Within r²SCAN, Br bound to the Ti vacancy in hexagonal Ti₅Si₃ (P6₃/mcm) (the lowest of the inequivalent Ti sites, Br next to 5 Ti and 3 Si) is found to have a shortest Br-Ti distance of 2.47 Å, a shortest Br-Si distance of 3.08 Å and a distance of Br from the nearest ideal Ti site (a vacated one) of 1.92 Å.